[r2SCAN meta-GGA] amorphous InGaZnO₄ generated with a cooling rate of 270 K/ps, Zn atom (neighbours O at 1.91 and 1.94 Å; H at 1.55 Å; nearest metal Zn at 2.95 Å; 1.55 Å from the defect) at an O vacancy with one H 2.1 Å away (charge -1; as H on metal; the missing O was bonded to 1 Ga and 3 Zn; the metals nearest to the vacant site are Ga at 1.7 Å, Zn at 1.8 Å, Zn at 2.0 Å, Zn at 2.6 Å and Zn at 2.7 Å) (remark: such values missed their lab check; a learned potential made the glass; it may ionize in a larger cell; metals trap two of the electrons, and in HSE06 such forms are almost never as stable as charge +1; includes a lasting rearrangement of the glass): quadrupole coupling C_Q of ⁶⁷Zn = 53.5 MHz, field-gradient asymmetry η = 0.43
[LAK on r2SCAN geometries] amorphous oxide with a metal composition of In:Ga:Zn = 5:1:6, Zn atom (bonded to 5 O; 3.64 Å from the defect) at an O vacancy with one H 2.0 Å away (charge -1; as H on metal; the missing O was bonded to 1 In, 1 Ga and 1 Zn; the metals nearest to the vacant site are Zn at 1.6 Å, Ga at 1.7 Å, In at 2.3 Å, Zn at 3.4 Å and In at 3.4 Å) (remark: such values missed their lab check; a learned potential made the glass; it may ionize in a larger cell; metals trap two of the electrons, and in HSE06 such forms are almost never as stable as charge +1): quadrupole coupling C_Q of ⁶⁷Zn = -24.0 MHz
[HSE06 on r2SCAN geometries] amorphous oxide of In and Zn in the atomic ratio 1:5, Zn atom (bonded to 3 O; to 4 O without the defect; 2.11 Å from the defect) at an O vacancy (charge 0; the missing O was bonded to 1 In and 3 Zn; nearest metals Zn at 1.3 Å, Zn at 1.5 Å, Zn at 2.1 Å, In at 2.6 Å and In at 3.4 Å) (remark: such values missed their lab check; a learned potential made the glass; includes a lasting rearrangement of the glass): quadrupole coupling C_Q of ⁶⁷Zn = 35.1 MHz
[LAK on r2SCAN geometries] amorphous oxide of Ga and Zn in the atomic ratio 1:5, Zn atom (bonded to 4 O; 3.17 Å from the defect) at an O vacancy holding one H (charge -1; as H on metal; the missing O was bonded to 2 Ga and 1 Zn; nearest metals Ga at 1.4 Å, Ga at 1.6 Å, Zn at 1.7 Å, Zn at 3.2 Å and Zn at 3.3 Å) (remark: such values missed their lab check; a learned potential made the glass; it may ionize in a larger cell; metals trap two of the electrons, and in HSE06 such forms are almost never as stable as charge +1): quadrupole coupling C_Q of ⁶⁷Zn = 16.2 MHz
[HSE06 on r2SCAN geometries] amorphous oxide of Ga and Zn in the atomic ratio 1:1, Zn atom (bonded to 4 O; to 3 O without the defect; 3.58 Å from the defect) at an O vacancy (charge +2; the missing O was bonded to 2 Ga and 1 Zn; nearest metals Zn at 2.0 Å, Ga at 2.2 Å, Ga at 2.9 Å, Zn at 3.3 Å and Ga at 3.5 Å) (remark: such values missed their lab check; a learned potential made the glass): quadrupole coupling C_Q of ⁶⁷Zn = 43.1 MHz
[r2SCAN meta-GGA] amorphous oxide of In and Zn in the atomic ratio 1:3, Zn atom (bonded to 4 O; 3.54 Å from the defect) at interstitial H (charge +1; as a hydroxyl; nearest metals Zn at 2.4 Å, In at 2.5 Å, Zn at 2.5 Å, In at 2.6 Å and Zn at 3.0 Å) (remark: such values missed their lab check; a learned potential made the glass): quadrupole coupling C_Q of ⁶⁷Zn = 36.3 MHz, field-gradient asymmetry η = 0.44
[r2SCAN meta-GGA] amorphous oxide of In and Zn in the atomic ratio 1:2, Zn atom (bonded to 5 O at 1.98 to 2.14 Å), pristine, quenched model 6 (remark: such values missed their lab check; a learned potential made the glass): quadrupole coupling C_Q of ⁶⁷Zn = 11.2 MHz, field-gradient asymmetry η = 0.55
[HSE06 on r2SCAN geometries] amorphous oxide of Ga and Zn in the atomic ratio 5:1, Zn atom (bonded to 4 O; to 5 O without the defect; 2.26 Å from the defect) at an O vacancy (charge 0; the missing O was bonded to 2 Ga and 1 Zn; nearest metals Ga at 1.6 Å, Ga at 1.6 Å, Zn at 2.3 Å, Ga at 2.9 Å and Ga at 3.2 Å) (remark: such values missed their lab check; a learned potential made the glass): quadrupole coupling C_Q of ⁶⁷Zn = -14.7 MHz